triclinic Ge<sub>4</sub>Se<sub>3</sub>S (space group P-1), point defect P<sub>i</sub>, atomically ordered alloy / r2SCAN+rVV10 / Bader charge of the P atom in charge state +3: 0.08 e / Bader charge of the P atom in charge state +2: 0.09 e / Bader charge of the P atom in charge state -1: -0.10 e